crystal, system, functional, remark, ¹⁷O QCC (C_Q) [MHz], quadrupolar asymmetry
reduced-density amorphous InGaZnO4 (ρ = 5.24 g cm⁻³), "O atom (neighbours Ga at 1.82 Å (which has 4 O), Ga at 1.85 Å (4 O), Ga at 2.01 Å (4 O); 2.6 Å from the defect) at interstitial H (charge -1; as H on metal; nearest metals Ga at 1.6 Å, In at 2.7 Å, Ga at 2.7 Å, Ga at 2.9 Å and Zn at 2.9 Å)", LAK on r2SCAN geometries, such values missed their lab check; a learned potential made the glass; usually not the lowest form at this charge, 4.79, 0.70